Zn3Be6SeS8 (Imm2); r2SCAN+rVV10; energy of formation: -1.10 eV per atom
Na$_3$LiW$_4$Mo$_2$Se$_8$ (P$\bar{1}$, triclinic), V$_\text{Se}^{0}$ defect, Se-rich; r2SCANh; defect formation energy: 3.59 eV
YAgScGaO$_5$ (P31m, trigonal); DFT (r2SCAN); density-of-states mass of the electrons: 0.50 mₑ; density-of-states mass of the holes: 12.95 mₑ; electrons' least distance to the next band, among the states near their edge: 1.06 eV; electron mass in the lightest direction: 0.39 mₑ; electron mass in the heaviest direction: 0.58 mₑ; distance from the electrons' edge to the other spin's: 0.00 eV
Ti2WC3 (P63/mmc); DFT (r2SCAN); bulk modulus: 309 GPa
SrHfN$_2$ (P4/nmm, tetragonal); DFT (r2SCAN); volume: 16.7 Å³ per atom
La$_{12}$AgTa$_3$O$_{28}$ (P2/m, monoclinic), (001) face; DFT (r2SCAN); surface energy: 0.97 J/m²
TlLu7Ge4O20 (P-1), (10-1) surface; DFT (r2SCAN); ionization potential: 7.23 eV
Sc$_8$InSe$_6$S$_6$ (C2/m, monoclinic); DFT (r2SCAN); bulk modulus: 31 GPa
PbZr$_3$O$_8$ (I$\bar{4}$2m, tetragonal); DFT (r2SCAN); density: 7.18 g/cm³; energy above competing phases: 45 meV/atom; cohesive energy: 6.55 eV/atom
CrTa$_5$Te$_4$ (Cmmm, orthorhombic); r2SCAN+rVV10; energy of formation: -0.16 eV per atom
Ni$_2$PtIrO$_8$ (Cmmm, orthorhombic), (010) face, slab: large; RPBE; adsorption energy of H by RPBE: -1.48 eV
Li$_2$CaNi$_3$O$_8$ (P4$_3$32, cubic); hybrid DFT (HSE06); calculated least direct gap: 2.95 eV
CuBe$_3$AlO$_5$ (R3m, rhombohedral); TASK; calculated band gap: 3.16 eV
FeV$_2$N$_3$ (P$\bar{6}$m2, hexagonal); DFT (r2SCAN); density: 6.53 g/cm³; energy above competing phases: 57 meV/atom; cohesive energy: 5.62 eV/atom; states at Fermi level: 0.18 per eV per atom
Sc$_6$FePd$_2$ (P$\bar{6}$2m, hexagonal), compare: mixture; RPBE against the same mixture; energy in RPBE above the mixture of its competing phases: 53 meV per atom
La$_3$BiS$_2$ (P$\bar{3}$m1, trigonal); r2SCAN+rVV10; net moment: 0.00 μB per atom
Li4MgGa2SnO8 (C2/m); DFT (r2SCAN); volume: 9.3 Å³ per atom
SiTe (silicon monotelluride) (P6$_3$mc, hexagonal); optB86b-vdW; energy of formation: 0.04 eV per atom
PbMg$_{39}$O$_{40}$ (Fmmm, orthorhombic); DFT (r2SCAN); net moment: 0.00 μB per atom
ordered AlSb$_{0.75}$As$_{0.25}$ (P$\bar{4}$3m, cubic); r2SCAN+rVV10; bulk modulus: 61 GPa
NiIrSb$_2$ (Pnnm, orthorhombic); r2SCAN+rVV10; net moment: 0.00 μB per atom
CsNb16C8P4Se8 (P-6m2); DFT (r2SCAN); calculated band gap: 0.00 eV
ordered Sc$_{0.75}$Al$_{0.25}$N (R$\bar{3}$m, rhombohedral); hybrid DFT (HSE06); volume: 10.5 Å³ per atom
AgCuCdSiSe4 (I-4); a fit to the RPA's screening (on r2SCAN's bands); inverse range of the screening: 1.21 Å⁻¹
Th$_2$ScSi$_2$ (P4/mbm, tetragonal); DFT (r2SCAN); volume: 23.9 Å³ per atom
Ba$_3$Nb$_6$Si$_4$O$_{26}$ (P$\bar{6}$2m, hexagonal); DFT (r2SCAN); energy of formation: -3.10 eV per atom
ordered In$_{1.5}$Al$_{0.5}$O$_3$ (Ia$\bar{3}$, cubic); hybrid DFT (HSE06); calculated least direct gap: 3.23 eV; calculated band gap with spin-orbit coupling: 3.09 eV
Sc$_2$CuC$_2$ (I4/mmm, tetragonal); DFT (r2SCAN); energy of formation: -0.34 eV per atom
Ca$_2$Th$_2$C$_5$ (Pbam, orthorhombic); DFT (r2SCAN); bulk modulus: 88 GPa
Mg$_2$CdBe$_2$Te$_5$ (P2$_1$, monoclinic); r2SCAN+rVV10; net moment: 0.00 μB per atom
MgBe$_3$O$_4$ (I$\bar{4}$2m, tetragonal); a fit to the RPA's screening (on r2SCAN's bands); inverse range of the screening: 1.49 Å⁻¹
Sc2Ru3Ga (Cmmm); DFT (r2SCAN); density: 8.39 g/cm³; energy above competing phases: 17 meV/atom; cohesive energy: 5.48 eV/atom; states at Fermi level: 0.79 per eV per atom